Simulation summary

At the r2SCAN+rVV10 level, hydroxylated cubic bixbyite Y2O3(111) (initial bridging OH density 3.1 nm⁻²) at an adsorbed HCl coverage of 2.1 nm⁻² (periodic surface cell, 1.94 nm² in area) (remark: a rebuilt layer, which a real surface needn't reach; from a provisional projection) shows an ICOHP_avg,before of retained O–Y back bonds for surface O that ends up bonded to 1 added H of -4.30 eV and an average O-Y back-bond ICOHP after surface modification (unbroken bonds, surface O with 1 added H) of -2.56 eV.